With hybrid DFT (HSE06), we obtain for Sr3Nb4O8Te in P21/m a calculated band gap of 1.83 eV.
Calculations on AgBe2AlTe4 in I-4 with r²SCAN+rVV10 yield a shear modulus of 27 GPa and a Young's modulus of 71 GPa.
With hybrid DFT (HSE06), we obtain for KTaSe2 in P63/mmc, hexagonal a magnetic moment of 0.00 μB/atom.
Calculations on the (10-14) facet of KBaIn2Nb4O12 in R-3m, rhombohedral with DFT (r2SCAN) yield a surface energy of 0.78 J/m2.
With strained cells' stresses (r²SCAN), we obtain for NaLi2BaYCd2Sb4 in P21/m (temperature: 600, bands: hse06, carriers: electrons, doping: 19) a longitudinal modulus, as AMSET was given it of 76 GPa.
Calculations on the (331) facet of Na2PdSn in F-43m, cubic with DFT (r2SCAN) yield a surface energy of 0.41 J/m2.
Calculations on Li3Mg2In3 in P-4m2, tetragonal with DFT (r2SCAN) yield a volume of 20.4 Å³/atom.
With r²SCAN+U, we obtain for V2WO8 in P212121 a bulk modulus of 43 GPa.